First-principles data

cubic KAgGeF₆ in #216 | GGA-PBE (remark: without LO-TO splitting) | highest zone-center phonon frequency: 558 cm-1
orthorhombic Ag₂NiSn in #25, +3% biaxial strain in the (001) plane | GGA-PBE | volume: 17.6 Å³/atom